Compound & Symmetry & Method & Computed electronic band gap [eV] \\
\hline
Ta2S5 & Cmmm & HISS & 0.00 \\